First-principles data

- O vacancy with added S near the amorphous HfO2/amorphous In2O3 interface, 1.0 Å into the amorphous HfO2 from interface 1: TASK (remark: one site in one model; a metastable level in HSE06; the same calculation in HSE06 missed its lab check) (+4/+3) charge transition level above the VBM of amorphous In2O3 0.74 eV, (+1/0) charge transition level above the VBM of amorphous In2O3 0.67 eV